Computed values

DFT-r2SCAN predicts that Pd5Cu2Sn in I4/mmm has an interband ε2 (0.5 eV) of 66, an interband ε2 (0.75 eV) of 66, an interband ε2 (1 eV) of 56, an interband ε2 (1.25 eV) of 36, an interband ε2 (1.5 eV) of 28 and an interband ε2 (2 eV) of 17.
DFT-r2SCAN predicts that Zr3Co2Au3 in P-62m has an electrons per atom (filled shells, Zr 4d) of 3.2, a band centre from the Fermi level (filled shells, Zr 4d) of -2.51 eV, an electrons per atom (filled shells, Co 3d) of 7.9, a band centre from the Fermi level (filled shells, Co 3d) of -1.86 eV, an electrons per atom (filled shells, Au 5d) of 9.6 and a band centre from the Fermi level (filled shells, Au 5d) of -5.17 eV.
r2SCAN+rVV10 shifted to the HSE06 gap predicts that CsPbHoBr6 in P312 has a refractive index at 589 nm (across c) of 1.90 and a refractive index at 589 nm (along c) of 1.85.
DFT-r2SCAN predicts that HfTa5 in Cmmm has an energy of formation of 0.07 eV/atom.
DFT-r2SCAN predicts that MgIrAs in P-62m has a states at Fermi level with spin-orbit coupling of 0.24 per eV per atom.
r2SCAN+rVV10 gives NaTl3In4I8 in R-3m an electrons per atom (filled shells, I 5p) of 5.3 and a band centre from the valence band top (filled shells, I 5p) of -2.55 eV.
DFT-r2SCAN predicts that Y3Mg3AuZn2 in P-62m has a colour CIELAB (L*) of 85, a colour CIELAB (a*) of -3, a colour CIELAB (b*) of 12 and a colour CIELAB (C*) of 12.
DFT-r2SCAN predicts that YMo2Si2C in P4/mmm (remark: metallic, and in good metals electrons carry most of the heat) has an electronic thermal conductivity by Wiedemann Franz at 300 K of 12 W/(m K), a bulk over shear modulus of 2.08, a longitudinal sound speed of 7.00 km/s, a transverse sound speed of 3.79 km/s, a mean sound speed of 4.23 km/s, a Debye temperature of 504 K and a minimum lattice thermal conductivity of 1.3 W/(m K).